Calculated properties

[PBEsol on r2SCAN geometries] surface obtained by adding 13.5 F atoms per nm² to pristine Si(100) with tilted dimers in p(2×2) order, one impact of a neutral 35 eV Ar atom, incident along the surface normal, on a trajectory passing 0.72 Å from the F atom 1.0 Å above the top and 1.81 Å from the Si atom 0.2 Å below the top, substrate at 0 K, at the moment of maximum force on the projectile (remark: not checked against measurements; one trajectory, not a mean): potential energy (relative to the slab at rest and the projectile far away) = 11.15 eV